DFT results

Sn5AlYCa2Sr3O18 (P2_1); HSE06; E_f: -2.4 eV per atom
NaCaHgAlS4 (Pc); PBEsol; E_f: -1.1 eV per atom
SnGa2ZnN4 (Pc); r2SCANh; E_f: -0.4 eV per atom
AlBe3PSe3 (Pmn2_1); HSE06; E_f: -0.9 eV per atom
Au3Si4P4H (P3m1); r2SCAN; E_f: -0.2 eV per atom
BeSb2 (I41/amd); r2SCAN; E_f: 0.0 eV per atom
Be3ZnSe4 (P3m1); r2SCAN+rVV10; E_f: -0.9 eV per atom
HfCaH4 (I4_1/amd); r2SCAN; E_f: -0.6 eV per atom
Al2Ni2AgCs5O10 (Fmm2); r2SCAN+U; E_f: -1.7 eV per atom
Hf3CeO8 (P-1); HSE06; E_f: -3.5 eV per atom
SnPdTb (Pnma); r2SCAN; E_f: -1.0 eV per atom
SrBa5Te2O12 (I4_1/a); r2SCAN+rVV10; E_f: -2.6 eV per atom
GaZnCo2 (I4/mmm); r2SCAN; E_f: -0.1 eV per atom
SrPa2B2O8 (R-3m); r2SCAN+rVV10; E_f: -3.2 eV per atom
Cd4Ti5C3 (R-3m); r2SCAN; E_f: -0.6 eV per atom
PtOsRe6 (P-6m2); r2SCAN; E_f: -0.1 eV per atom